First-principles data

At the PBEsol on rescaled r²SCAN geometries level, an isolated [111] wire in vacuum, 0.44 nm in diameter, of AlRu in Pm-3m (6 atoms per repeat, as Al3Ru3) shows a largest local magnetic moment on any atom of 0.63 μB, a minimum local magnetic moment (negative if antiparallel to the largest) of -0.02 μB and a signed sum of atomic magnetic moments in the 6-atom cell of 1.83 μB.

According to r²SCAN, O_N in an amorphous-Ta₂O₅ stack with TiN(001) electrodes on both sides (4.2 Å inside the electrode from interface 1, at a site bonded to 6 Ti, 8.6×10¹³ per cm²) (remark: one site in one model) has a nearest-neighbour distance of the O atom (O–Ti) of 2.19 angstrom and a Q_Bader(O) of -1.46 e.

According to harmonic transition-state theory on RPBE//rev-vdW-DF2, the conversion of adsorbed RhCl(PF₃)₂ and adsorbed boron into adsorbed Rh(PF₃)₂ and adsorbed BCl on Rh(211) (remark: a bond is so stretched that an adsorbate may be little more than its pieces; the barrier may be far too high, as the path may not begin at the reactant's lowest pose; the path may not begin at the reactant's pose) has a log₁₀(k1/s⁻¹), forward step, per site with θ = 1 for each adsorbed reactant, T = 200 °C of -2.7, a log₁₀(k1/s⁻¹), forward step, per site with θ = 1 for each adsorbed reactant, T = 300 °C of -0.1 and a log₁₀(k1/s⁻¹), forward step, per site with θ = 1 for each adsorbed reactant, T = 400 °C of 1.7.

According to HSE06, F_O-Nᵢ in m-HfO₂ (charge +1, spin 1/2, on the O site with 3 Hf at a mean 2.08 Å, about C1 symmetry, nucleus: O with 3 Hf at 2.04 to 2.14 Å, 2.5 Å from the atom with the most spin) (remark: this charge is never the stable one; the sign means little, as η is near 1) has a ¹⁷O quadrupole coupling constant of 0.91 MHz and an asymmetry parameter η of 0.93.

At the HSE06 on r²SCAN geometries level, a Zn atom (bonded to 4 O at 1.89 to 2.07 Å) in non-crystalline In-Zn oxide of metal composition In:Zn = 1:3 (defect-free, quenched sample 2) (remark: such values missed their lab check; a learned potential made the glass) shows a ⁶⁷Zn quadrupolar coupling constant C_Q of -19.1 MHz.

At the r²SCAN+rVV10 level, non-polar orthorhombic (Pbcn) Hf0.5Zr0.5O2 with Ti on 37.5% of the cation sites (stress-free, one quasi-random Ti12Hf10Zr10O64 cell) shows a mean atomic charge of Ti from Bader analysis of 2.37 e, a mean atomic charge of Hf from Bader analysis of 2.73 e, a mean atomic charge of Zr from Bader analysis of 2.70 e and a mean atomic charge of O from Bader analysis of -1.29 e.

At the r²SCAN+rVV10 level, H in place of O at the 180° domain wall on (010) in polar orthorhombic (Pca21) Hf0.5Zr0.5O2 (with the tetragonal pattern reversed and the polar layers in register, which is locally Pbca, cations ordered in planes that alternate along c, charge +1, defect at (0.25, 0.75, 0.25) of the non-polar parent's cell, 3-fold O site, one defect per 53 Å² of wall) (remark: not checked against measurements; uncorrected for its images' field, which can attract the wall) shows an energy of attraction between the defect and the domain wall (negative if they repel) of 0.003 eV and an absolute value of the defect energy difference between the two domains of 0.000 eV.

At the PBEsol level, defective TiO₂ (structure type α-PbO₂) with 1 O missing and 1 Ti substituted by Zn in 12 f.u. (lowest arrangement found, stress-free) (remark: the same calculation in r2SCAN+rVV10 missed its lab check; these methods wrongly put other TiO2 phases below rutile; the α-PbO2-type cell's phonons weren't tested) shows a relative phase energy E − E(rutile) of 3.0 meV per formula unit.

At the transition-state theory with Eckart tunneling on PBE0-D3(BJ)//ωB97X-D3(BJ) level, the gas-phase reaction MoOCl4 + SiH(OSiH3)3 → MoH(OSi(OSiH3)3)Cl4 (second reactant: a molecular model of a hydride; surface modeled: silica) (remark: not checked against measurements) shows a log10(k∞/cm³ molecule⁻¹ s⁻¹) at 100 °C of -28.3, a log10(k∞/cm³ molecule⁻¹ s⁻¹) at 200 °C of -25.7, a log10(k∞/cm³ molecule⁻¹ s⁻¹) at 300 °C of -24.0 and a log10(k∞/cm³ molecule⁻¹ s⁻¹) at 400 °C of -22.8.

According to LDA, Pca2₁ HfO₂ with Lu on 12.5% and Nb on 12.5% of the cation sites (stress-free, one quasi-random Hf24Lu4Nb4O64 cell, single domain, axis 1 the long one and 3 along the polarization as counted from fluorite) (remark: not checked against measurements) has a second-order elastic constant C44 of 91 GPa, a second-order elastic constant C55 of 95 GPa and a second-order elastic constant C66 of 137 GPa.

At the DD-PBE0 on HSE06 geometries level, Ga_As in zinc-blende AsGa in F-43m (charge -1, spin 1/2, about C3v symmetry, nucleus: As with 4 Ga at 2.45 Å, 7.96 Å from the atom with the most spin, mean of 3 alike) shows a Voronoi atomic spin population ρ of 0.009 electrons.

According to r²SCAN, Zn and W co-doped wurtzite GaN (25% and 8.33% of cation sites, respectively) (stress-free, one quasi-random Ga32Zn12W4N48 cell, single domain) (remark: not checked against measurements; the gap is narrow, which makes responses unsure) has a stress-form piezoelectric constant (e33) of 0.65 C/m2, a stress-form piezoelectric constant (e31) of -0.24 C/m2, a stress-form piezoelectric constant (e15) of -0.19 C/m2 and a thin-film piezoelectric stress constant e31,f (clamped) of -0.44 C/m2.

At the ωB97X-D3(BJ) level, gaseous SnMe3I⁻ (doublet, anion of: iodotrimethyltin) shows a largest carbon–tin–iodine bond angle of 159 deg.

At the r²SCAN level, an In atom (bonded to 5 O; to 6 O without the defect; 3.93 Å from the defect) at an O vacancy holding two H (charge 0; as two H on metals; the missing O was bonded to 4 In; nearest metals In at 2.1 Å, In at 2.2 Å, In at 2.7 Å, In at 3.0 Å and In at 3.5 Å) in amorphous In-Zn oxide (In:Zn = 2:1) (remark: not checked against measurements; a learned potential made the glass; the structure isn't a minimum in HSE06; with the core hole its sign may differ) shows an initial-state contribution to the In 1s binding energy shift from the average over In atoms in the defect-free film of -0.14 eV and a defect-induced initial-state shift in the In 1s binding energy of the same atom of 0.26 eV.

At the DD-RSH-CAM level, interstitial O in Al7BN8 in Cm (an ordered alloy) shows a nearest-neighbour O–Al distance, charge state -2 of 1.95 angstrom.

According to ωB97M-V/SMD//B3LYP-D4, the reaction of OH⁻(aq) with the silicon nitride model cage Si₄(NH)₆ that breaks the Si–N bond of Si(NH₂)-NH at one corner (remaining corners terminated with H) (3 further explicit waters, etchant at 1 mol/L, associative path) (remark: this method missed its lab check; ωB97M-V's Si-N barriers are far below those from measured etch rates) has a largest free energy barrier at 25 °C measured from the reactants or any preceding minimum of 51.0 kJ mol⁻¹, a log10 of the per-bond transition state theory rate in s⁻¹ at 25 °C in 1 M etchant of 3.9 and a log10 of the dilute-limit bimolecular TST rate constant per bond in M⁻¹ s⁻¹ at 25 °C of 3.9.